Calculated properties

1. gaseous Nb(OEt), name: ethoxoniobium: ωB97M-V//ωB97X-D3(BJ) Nb 5s character of the excess-electron orbital in the relaxed anion 87 %, added-electron orbital character not attributable to occupied free-atom shells (geometry-optimized anion) 9 %, rms radius of the added electron's orbital at the anion equilibrium geometry 2.8 Å
2. gaseous Nb(NtBu), name: (tert-butylimido)niobium: ωB97M-V//ωB97X-D3(BJ) Nb 5s character of the excess-electron orbital in the relaxed anion 85 %, added-electron orbital character not attributable to occupied free-atom shells (geometry-optimized anion) 10 %, rms radius of the added electron's orbital at the anion equilibrium geometry 2.6 Å